Relaxed structures from a DFT study of Al on In's site at the In core of the 30° Shockley partial in InP (F-43m)

They can include metastable forms and reference structures, such as a clean host or a free molecule. Learned potentials proposed many of the starting structures, and made any amorphous part.

The defect in the dipole's cell (AlIn287P288, charge +2), relaxed in r2SCAN:
576
Lattice="22.3452 -20.4671 0.9988 21.172 20.4671 -0.9253 0 0 16.707" pbc="T T T"
P 13.006 9.786 -0.4
P 27.513 9.78 -0.252
In 15.431 10.638 -0.282
In 29.911 10.636 -0.342
P 15.458 13.208 -0.268
P 17.895 6.389 -0.224
P 25.142 6.374 -0.188
In 20.313 7.228 -0.187
In 27.541 7.23 -0.24
P 20.284 9.783 -0.208
In 22.697 10.629 -0.201
P 22.698 13.185 -0.166
In 17.887 14.044 -0.183
In 25.105 14.035 -0.198
P 22.81 2.965 -0.099
In 17.969 3.836 -0.149
In 25.208 3.821 -0.117
P 17.954 16.606 -0.099
P 25.128 16.59 -0.117
In 20.383 17.471 -0.069
In 15.863 0.441 0.042
In 22.95 0.413 0.034
P 13.525 -0.481 0.146
P 18.299 -3.831 0.211
In 20.705 -2.984 0.177
In 13.551 -3.035 0.298
In 27.99 -2.994 0.26
P 30.526 -7.237 0.403
P 32.981 -3.76 0.403
In 11.178 -6.567 0.486
In 32.945 -6.349 0.498
P 11.228 -4.053 0.498
P 8.741 -7.29 0.62
In 6.347 -3.009 0.739
In 35.418 -2.933 0.841
P 6.389 -0.446 0.872
In 4.055 0.467 0.988
P 42.917 -0.434 1.076
In 40.518 0.43 1.128
P 35.589 -0.389 1.233
P 4.406 3 1.244
In 6.86 3.829 1.308
P 6.921 6.386 1.425
In 35.922 3.905 1.517
P 9.973 -0.639 1.636
P 35.972 6.447 1.558
In 9.359 7.198 1.622
P 11.893 2.919 1.723
P 33.522 3.125 1.699
In 31.144 7.287 1.711
P 31.135 9.828 1.731
In 11.793 10.66 1.671
In 14.303 3.823 1.85
P 14.245 6.381 1.768
P 28.762 6.389 1.838
P 16.651 9.791 1.817
In 26.31 10.63 1.845
In 28.812 3.836 1.921
P 21.526 6.377 1.909
In 16.668 7.23 1.852
In 23.934 7.225 1.902
P 23.904 9.78 1.886
In 19.072 10.633 1.877
P 19.089 13.193 1.908
P 26.305 13.184 1.877
In 21.505 14.045 1.929
P 31.263 -0.463 2.029
P 19.186 2.976 1.961
P 26.425 2.967 1.973
In 21.597 3.822 1.98
P 21.561 16.604 2.015
In 23.975 17.468 1.995
P 24.181 -0.445 2.126
In 12.245 0.408 2.148
In 19.357 0.427 2.144
In 26.574 0.416 2.104
In 21.934 -16.619 2.242
P 16.955 -0.426 2.192
P 19.519 -17.483 2.283
P 22.003 -14.063 2.333
In 24.421 -13.213 2.343
In 21.996 -6.392 2.346
P 21.93 -3.838 2.27
In 17.106 -2.979 2.304
In 24.34 -2.996 2.282
In 33.5 0.661 2.332
In 17.206 -13.182 2.397
P 24.443 -10.655 2.376
P 17.204 -10.633 2.427
In 19.614 -9.789 2.378
In 26.864 -9.815 2.423
P 26.853 -7.254 2.393
P 19.585 -7.235 2.362
P 29.229 -3.85 2.374
P 14.712 -3.846 2.412
In 31.643 -2.971 2.418
In 14.755 -6.401 2.45
In 29.273 -6.411 2.471
In 9.962 -3.103 2.48
P 31.726 -10.692 2.567
In 12.376 -9.812 2.568
P 12.359 -7.266 2.611
P 34.163 -7.228 2.61
In 7.535 -6.439 2.718
In 36.596 -6.407 2.818
P 7.559 -3.888 2.778
In 7.818 0.426 2.805
P 36.66 -3.843 2.902
In 39.107 -3.011 3.002
P 2.958 -0.439 3.091
In 0.57 0.436 3.137
P 39.356 -0.46 3.214
In 36.976 0.386 3.302
P 8.133 2.925 3.381
P 37.099 2.963 3.555
In 10.592 3.72 3.75
P 10.583 6.304 3.733
In 34.777 7.284 3.662
In 32.377 3.994 3.819
P 32.351 6.516 3.802
In 13 7.206 3.839
P 13.005 9.781 3.777
In 29.927 10.657 3.833
In 27.554 7.241 3.929
P 27.527 9.793 3.923
In 15.431 10.628 3.898
P 15.457 13.194 3.915
P 15.528 2.97 3.976
P 30.041 2.968 3.985
In 17.953 3.82 4.033
P 17.887 6.378 3.954
P 25.154 6.379 3.988
In 20.306 7.225 3.99
P 20.284 9.784 3.968
In 22.698 10.635 3.976
P 22.711 13.196 4.01
In 17.883 14.035 4.001
In 25.122 14.053 3.978
P 22.82 2.97 4.077
In 25.218 3.824 4.056
P 17.947 16.595 4.093
P 25.185 16.615 4.058
In 20.369 17.461 4.116
P 27.744 -0.456 4.227
P 20.595 -0.435 4.221
In 15.667 0.425 4.243
In 22.988 0.419 4.211
In 30.125 0.394 4.16
P 23.126 -17.476 4.326
In 25.55 -16.615 4.338
In 18.322 -16.619 4.383
P 25.627 -14.058 4.435
In 20.803 -13.204 4.428
P 23.208 -7.244 4.442
P 25.563 -3.851 4.389
P 18.323 -3.837 4.386
In 20.724 -2.987 4.355
In 27.977 -3.003 4.433
P 13.226 -0.435 4.373
P 18.392 -14.061 4.469
In 28.053 -13.215 4.505
P 28.089 -10.652 4.522
P 20.814 -10.647 4.464
In 16.007 -9.79 4.527
In 23.229 -9.801 4.461
P 15.979 -7.242 4.522
In 18.382 -6.39 4.454
In 25.626 -6.408 4.47
In 13.478 -2.985 4.479
P 13.606 -10.647 4.622
In 30.517 -9.809 4.636
P 30.531 -7.232 4.575
P 32.988 -3.739 4.555
In 11.115 -6.355 4.672
In 32.948 -6.33 4.666
P 11.06 -3.766 4.691
P 8.736 -7.26 4.798
In 6.431 -3.002 4.908
In 35.456 -2.985 4.998
P 6.724 -0.442 4.998
In 4.276 0.425 5.134
In 33.598 0.657 5.141
P 42.887 -0.447 5.277
In 40.51 0.432 5.337
P 35.842 -0.476 5.436
P 4.439 2.979 5.411
In 6.881 3.811 5.465
P 6.93 6.374 5.588
In 35.963 3.915 5.656
P 35.986 6.454 5.733
In 9.362 7.197 5.791
In 11.793 10.661 5.844
P 11.841 2.885 5.93
P 33.58 3.105 5.872
P 14.23 6.358 5.95
In 31.139 7.304 5.904
P 31.133 9.841 5.917
In 14.274 3.792 6.038
In 28.815 3.837 6.047
P 28.762 6.392 6.013
In 16.656 7.217 6.029
P 16.646 9.78 5.998
In 26.309 10.625 6.018
P 19.192 2.977 6.134
P 21.527 6.377 6.083
In 23.936 7.224 6.073
P 23.903 9.778 6.06
In 19.069 10.626 6.055
P 19.09 13.188 6.088
P 26.299 13.177 6.058
In 21.507 14.044 6.104
P 31.494 -0.379 6.242
P 26.428 2.968 6.151
In 21.601 3.823 6.153
P 21.567 16.604 6.19
In 23.98 17.477 6.157
P 16.976 -0.434 6.29
P 24.174 -0.444 6.327
In 19.371 0.427 6.281
In 26.562 0.418 6.306
In 21.93 -16.613 6.421
P 19.517 -17.479 6.457
P 22.003 -14.057 6.51
In 24.419 -13.2 6.52
P 19.585 -7.232 6.547
In 21.997 -6.391 6.527
P 14.713 -3.853 6.539
P 21.931 -3.836 6.458
P 29.26 -3.824 6.539
In 17.106 -2.985 6.461
In 24.341 -2.996 6.463
In 17.219 -13.177 6.568
P 17.208 -10.628 6.611
P 24.446 -10.642 6.552
In 19.618 -9.786 6.558
In 26.869 -9.803 6.602
P 26.866 -7.24 6.569
In 14.762 -6.406 6.608
In 29.288 -6.392 6.641
In 31.673 -2.92 6.573
In 12.104 0.401 6.568
P 31.727 -10.693 6.741
In 12.377 -9.813 6.7
P 12.362 -7.27 6.7
P 34.161 -7.227 6.78
In 7.529 -6.456 6.909
In 9.927 -3.103 6.92
In 36.598 -6.426 7.004
P 7.528 -3.909 6.999
P 36.661 -3.863 7.092
In 39.101 -3.009 7.19
P 2.988 -0.427 7.193
In 7.676 0.443 7.231
In 0.592 0.436 7.28
P 39.352 -0.456 7.436
In 36.996 0.463 7.497
P 8.088 2.962 7.582
P 9.93 -0.63 7.744
P 37.122 3.008 7.728
In 34.773 7.307 7.824
In 10.56 3.74 7.946
In 32.361 3.939 7.936
P 10.574 6.319 7.912
P 32.366 6.474 7.972
In 12.996 7.21 8.015
P 13.005 9.785 7.951
In 29.913 10.636 8.022
P 15.556 2.975 8.148
P 17.894 6.389 8.13
In 27.544 7.23 8.103
P 20.283 9.784 8.146
P 27.514 9.78 8.101
In 15.432 10.629 8.08
P 15.461 13.197 8.105
P 30.016 3.006 8.157
In 17.967 3.837 8.204
In 25.211 3.822 8.228
P 25.145 6.375 8.166
In 20.311 7.228 8.164
In 22.696 10.629 8.151
P 22.698 13.185 8.188
In 17.888 14.039 8.18
In 25.105 14.036 8.155
P 25.129 16.59 8.237
In 30.192 0.462 8.271
P 22.813 2.967 8.255
P 17.956 16.602 8.275
In 20.385 17.468 8.296
P 20.552 -0.429 8.407
P 27.821 -0.442 8.392
In 15.861 0.442 8.394
In 22.957 0.416 8.399
P 23.134 -17.476 8.497
In 25.561 -16.617 8.499
In 20.708 -2.981 8.533
P 13.523 -0.481 8.498
In 18.357 -16.606 8.565
P 18.402 -14.052 8.646
P 25.63 -14.06 8.602
In 20.812 -13.198 8.608
P 20.823 -10.642 8.642
In 23.237 -9.795 8.64
P 23.219 -7.238 8.618
In 18.369 -6.383 8.633
In 25.637 -6.398 8.645
P 18.301 -3.828 8.566
P 25.583 -3.839 8.564
In 28 -2.996 8.598
In 28.06 -13.227 8.672
P 28.09 -10.66 8.697
In 15.993 -9.782 8.702
P 15.96 -7.23 8.703
P 32.967 -3.756 8.725
In 13.55 -3.035 8.652
P 13.58 -10.614 8.798
In 30.515 -9.815 8.811
P 30.525 -7.236 8.751
In 11.178 -6.566 8.841
In 32.944 -6.35 8.841
P 11.228 -4.052 8.851
P 8.741 -7.291 8.979
In 6.347 -3.009 9.093
In 35.417 -3.021 9.162
P 6.389 -0.446 9.228
In 4.056 0.467 9.348
P 35.72 -0.457 9.539
P 42.932 -0.438 9.462
In 40.54 0.43 9.532
P 4.405 3.001 9.6
In 6.859 3.829 9.662
In 35.993 3.935 9.826
P 6.92 6.386 9.779
In 33.554 0.67 9.941
P 35.981 6.465 9.897
P 9.973 -0.639 9.988
P 33.573 3.152 10.049
In 9.359 7.198 9.976
In 11.794 10.658 10.022
P 11.892 2.919 10.076
P 14.244 6.381 10.121
In 31.153 7.274 10.079
P 31.139 9.817 10.097
In 14.302 3.824 10.203
In 28.798 3.854 10.235
P 28.762 6.401 10.192
In 16.668 7.228 10.208
P 16.652 9.788 10.178
P 23.903 9.781 10.238
In 19.074 10.63 10.233
In 26.308 10.631 10.195
P 26.305 13.184 10.229
P 19.183 2.976 10.313
P 26.424 2.968 10.325
In 21.593 3.824 10.33
P 21.523 6.378 10.261
In 23.931 7.227 10.251
P 19.092 13.19 10.268
In 21.508 14.042 10.286
P 31.389 -0.436 10.447
P 21.565 16.601 10.376
In 23.978 17.467 10.352
P 16.951 -0.427 10.545
P 24.207 -0.438 10.488
In 12.244 0.408 10.501
In 19.35 0.428 10.496
In 26.606 0.42 10.469
P 19.53 -17.48 10.645
In 21.945 -16.615 10.601
P 21.939 -3.832 10.625
In 24.351 -2.991 10.637
P 22.006 -14.059 10.69
In 17.222 -13.174 10.742
In 24.425 -13.208 10.697
P 24.447 -10.648 10.73
In 19.619 -9.784 10.731
P 19.59 -7.231 10.716
P 26.862 -7.243 10.746
In 22.002 -6.388 10.699
P 29.25 -3.831 10.721
In 17.105 -2.979 10.659
P 17.208 -10.627 10.779
In 26.869 -9.807 10.776
In 14.755 -6.402 10.804
In 29.284 -6.401 10.82
P 14.711 -3.847 10.766
In 9.963 -3.103 10.834
In 31.677 -2.996 10.774
P 31.725 -10.691 10.922
In 12.377 -9.815 10.921
P 12.359 -7.269 10.965
P 34.159 -7.227 10.959
In 7.534 -6.437 11.072
P 7.56 -3.887 11.131
In 36.59 -6.406 11.183
In 7.822 0.427 11.158
P 36.633 -3.829 11.276
In 39.086 -3.01 11.361
P 2.965 -0.44 11.455
In 0.579 0.436 11.512
P 39.266 -0.445 11.593
In 36.906 0.484 11.674
P 8.135 2.927 11.734
P 37.104 3.021 11.912
In 34.783 7.271 12.012
In 10.593 3.721 12.104
P 10.584 6.306 12.087
P 13.005 9.783 12.13
In 32.338 3.919 12.172
P 32.371 6.449 12.161
In 13.001 7.207 12.192
In 29.925 10.659 12.188
P 15.527 2.97 12.329
P 29.993 3.006 12.34
P 17.887 6.376 12.309
P 25.147 6.383 12.339
In 20.305 7.223 12.344
In 27.544 7.248 12.28
P 20.286 9.781 12.323
P 27.523 9.798 12.276
In 15.429 10.635 12.256
In 22.699 10.633 12.33
P 15.453 13.205 12.278
In 25.124 14.051 12.332
P 22.813 2.97 12.425
In 17.952 3.818 12.386
In 25.207 3.831 12.402
P 22.715 13.193 12.364
In 17.882 14.04 12.355
P 17.938 16.603 12.447
P 25.19 16.613 12.413
In 30.186 0.477 12.535
In 20.364 17.462 12.47
P 20.589 -0.437 12.57
P 27.821 -0.443 12.586
In 15.663 0.425 12.596
In 22.98 0.42 12.555
P 23.13 -17.475 12.688
In 18.354 -16.602 12.743
In 25.554 -16.613 12.695
P 18.322 -3.84 12.739
P 25.584 -3.837 12.743
In 20.723 -2.989 12.707
P 13.223 -0.436 12.727
P 25.627 -14.057 12.79
P 18.392 -14.049 12.824
In 20.808 -13.197 12.783
P 20.817 -10.64 12.819
In 23.234 -9.794 12.815
P 23.216 -7.236 12.796
In 18.38 -6.393 12.807
In 25.636 -6.398 12.824
In 13.477 -2.986 12.833
In 28.003 -2.997 12.79
In 28.053 -13.215 12.859
P 28.087 -10.651 12.877
In 16.004 -9.797 12.88
P 15.977 -7.248 12.875
P 30.522 -7.235 12.931
P 32.959 -3.771 12.922
P 13.602 -10.66 12.975
In 30.514 -9.813 12.991
In 11.115 -6.357 13.027
In 32.943 -6.364 13.026
P 11.059 -3.768 13.044
P 8.735 -7.259 13.152
In 6.435 -3.001 13.262
In 35.385 -2.968 13.354
P 6.732 -0.441 13.352
In 4.288 0.426 13.49
P 42.851 -0.443 13.631
P 35.529 -0.37 13.723
In 40.468 0.439 13.699
P 4.444 2.98 13.766
In 6.885 3.813 13.819
P 6.932 6.376 13.942
In 35.959 3.901 14.033
P 35.962 6.437 14.095
In 9.364 7.198 14.145
Al 33.533 0.702 14.221
P 33.558 3.012 14.244
In 31.141 7.288 14.25
In 11.796 10.659 14.2
P 11.842 2.885 14.283
P 14.231 6.359 14.303
P 16.648 9.78 14.349
P 31.134 9.827 14.261
In 14.275 3.793 14.392
In 28.777 3.862 14.428
P 21.526 6.376 14.437
P 28.753 6.406 14.364
In 16.656 7.217 14.383
In 23.933 7.224 14.429
P 23.902 9.777 14.415
In 19.07 10.627 14.407
In 26.307 10.625 14.373
P 19.093 13.188 14.437
P 26.299 13.176 14.412
P 19.191 2.975 14.487
P 26.405 2.969 14.497
In 21.599 3.823 14.506
In 21.509 14.043 14.456
P 21.57 16.603 14.538
In 23.982 17.477 14.508
P 16.973 -0.436 14.642
P 31.522 -0.372 14.63
In 19.367 0.426 14.631
In 26.552 0.418 14.638
P 24.167 -0.446 14.662
P 19.513 -17.477 14.823
In 21.931 -16.61 14.78
P 21.931 -3.839 14.809
In 17.104 -2.988 14.814
In 24.342 -2.998 14.815
P 22.001 -14.054 14.866
In 17.205 -13.19 14.928
In 24.419 -13.197 14.875
P 24.448 -10.639 14.906
In 19.611 -9.792 14.913
P 19.582 -7.238 14.9
P 26.871 -7.232 14.925
In 21.995 -6.395 14.88
P 14.712 -3.857 14.892
P 29.271 -3.806 14.907
In 12.106 0.401 14.923
P 17.199 -10.639 14.966
In 26.872 -9.797 14.957
In 14.76 -6.41 14.961
In 29.295 -6.384 15.004
In 31.701 -2.959 14.974
P 31.728 -10.691 15.095
In 12.376 -9.822 15.055
P 12.361 -7.277 15.053
P 34.16 -7.228 15.141
In 7.528 -6.453 15.261
In 9.928 -3.102 15.274
In 36.586 -6.385 15.352
P 7.529 -3.907 15.353
P 36.624 -3.807 15.443
In 39.078 -2.997 15.535
P 2.988 -0.427 15.539
In 0.592 0.436 15.619
In 7.681 0.444 15.585
P 39.226 -0.434 15.759
In 36.845 0.476 15.887
P 8.091 2.963 15.936
P 9.932 -0.63 16.099
P 37.09 3.015 16.109
In 34.763 7.294 16.2
In 10.562 3.741 16.3
In 32.332 3.918 16.346
P 10.576 6.32 16.265
P 32.357 6.455 16.313
In 12.997 7.211 16.37
P 15.557 2.975 16.502
P 29.981 3.004 16.505
P 27.773 -0.447 16.72
In 30.138 0.466 16.656
P 20.546 -0.432 16.755
P 23.136 -17.477 16.85
In 18.333 -16.607 16.925
In 25.562 -16.616 16.852
P 25.576 -3.843 16.917
P 18.39 -14.054 17.004
P 25.63 -14.06 16.955
In 20.803 -13.201 16.962
In 28.06 -13.228 17.025
P 20.817 -10.645 16.995
In 23.232 -9.799 16.994
P 23.215 -7.242 16.972
In 18.366 -6.387 16.986
In 25.632 -6.402 17.001
P 28.09 -10.661 17.05
In 15.988 -9.788 17.059
P 15.957 -7.235 17.056
P 13.576 -10.624 17.153
In 30.515 -9.815 17.165
